Computed values

* the reaction Ti(N(CH3)2)3(Cp)* → Ti(N(CH3)2)2(Cp)* + N(CH3)2* on Si-terminated C54-TiSi2(111) precovered with 8.8 Si per nm², 1.82 nm² cell: rev-vdW-DF2 (remark: this method missed its lab check on clean surfaces' barriers; the surface itself rearranges; the search may have missed a lower arrangement of the layer) transition-state energy relative to the adsorbed reactant 0.58 eV, transition-state energy referenced to the vapor-phase reactant -0.90 eV, difference in gas-referenced transition-state energy between the covered and clean surfaces (covered − clean) -0.40 eV
* rutile titanium dioxide, osmium dopant on a titanium site, charge +2, spin 1, about C2h symmetry, nucleus: Os with 6 O at 1.87 to 1.95 Å, part of the defect and with the most spin: HSE06 (remark: transition-metal guests' couplings missed their lab check; much of the isotropic part may be the PAW potential's error; the PAW potential made test molecules' isotropic parts too large; the orbital term is left out, and may be large; the isotropic part lacks core polarization; in a test radical the isotropic part was over 25% off the all-electron value) ¹⁸⁹Os isotropic hyperfine coupling constant -320 MHz
* α-cristobalite SiO2(101) with 4.9 single silanols per nm², band of the O-H stretch of OH bonded to Hf (the highest in wavenumber of 3 such; one mode per cell) at the reacting site before the step Hf-O-H* + TiCl4 → Hf-O-TiCl3* + HCl (earlier: HfCl4 binds at O-H and loses Cl as HCl, then H2O replaces the grafted group's Cl with OH, releasing HCl (three times)), 1.6 nm² cell: PBEsol (remark: such values missed their lab check in r2SCAN+rVV10) harmonic frequency 3828 cm^-1
* Pd adatom on Ru(10-10): transition-state theory on RPBE with PBEsol's prefactor (remark: the same calculation in r2SCAN+rVV10 missed its lab check on barriers; the program warned about an electronic state; the slab's magnetism may be an artefact) jump rate per path along the easiest diffusion direction at 25 °C 5.1e+07 s⁻¹, jump rate per path along the easiest diffusion direction at 100 °C 5.2e+08 s⁻¹, jump rate per path along the easiest diffusion direction at 250 °C 7.4e+09 s⁻¹, jump rate per path along the easiest diffusion direction at 400 °C 3.2e+10 s⁻¹
* otherwise H-covered Si(001)-2×1, gain peak (mostly the antisymmetric As-H stretch of AsH2 bonded to Ge) in the infrared difference spectrum (after less before, reacting groups only, field normal to the surface, 20 cm-1 line width) of the step AsH3(g) → AsH2* + H* (at the two atoms of one dimer (bare Ge and bare Ge)), 2.4 nm² cell: r2SCAN+rVV10 (remark: not checked against measurements; the product may have lower forms) increase in infrared intensity per cell (equivalent single line of the same height) 5.0 km/mol
* Fe_Te in free-standing monolayer 2H-MoTe2: r2SCAN+rVV10 lowest-energy charge state for a mid-gap Fermi level 0.00 e
* free-standing 6-cation-layer (100) slab of body-centred tetragonal P42/mnm GaN, indices based on a 5.5 × 5.5 × 3.2 Å unit cell, 2×1 supercell, coverage of 4 H2O per 35 Å² on each side: r2SCAN on r2SCAN+rVV10 geometries (remark: not checked against measurements; sensitive to the arrangement of H) absolute vacuum-level difference between the two surfaces 0.00 eV
* the reaction cyclo[CH2CH2CH2CH2CH]* → cyclo[CH2CH2CH2CHCH]* + H* on Ir(100): rev-vdW-DF2 transition-state C–H bond length for the bond being broken 1.47 Å, magnitude of the TS imaginary frequency with the slab atoms held fixed 770 cm^-1, transition-state net Bader charge of the adsorbate 0.02 e, ΔZPE‡ (forward) -0.08 eV
* the gas-phase dissociative electron attachment e⁻ + Se(NEt2)(OH) → Se(NEt2) + OH⁻: B2GP-PLYP-D3(BJ)//ωB97X-D3(BJ) (remark: not checked against measurements) thermodynamic threshold (T = 0 K) 0.75 eV
* inward migration of boron at the Co/Si-terminated (100) surface of CoSi, 1.3 B/nm², most stable site at depth ≤ 2.15 Å → most stable site at 2.15–4.3 Å depth: r2SCAN+rVV10 on rescaled rev-vdW-DF2 geometries (remark: not checked against measurements; the slab may have a lower magnetic state; a host atom moved far off its site; metastable, as a structure with a displaced host atom lies lower; the saddle leads to a state with a displaced host atom; not the effective barrier, as the route passes a lower minimum that would trap the atom) transition-state energy relative to the initial state, excluding zero-point energy 0.84 eV
* third transition state in the aqueous cleavage of the Hf-O bond of Hf(OH)3-OAl(OH)2(H2O) (a cluster model of doped or mixed HfO2) by H2O2 (keeping its O-O bond), 3 further explicit waters, etchant at 1 mol/L, a path on which the metal first binds the new group; at this point: 3 H transfers: B3LYP-D4/C-PCM hafnium–oxygen separation along the bond to the leaving group 2.227 Å, imaginary-mode frequency νi (magnitude) 763 cm^-1
* aluminum nitride, nitrogen vacancy defect complexed with an yttrium dopant on an aluminum site, net charge +2, electron spin 1/2, roughly Cs local symmetry: DD-PBE0 on HSE06 geometries total aluminum spin population 0.55 electrons, total nitrogen spin population 0.25 electrons, total yttrium spin population 0.20 electrons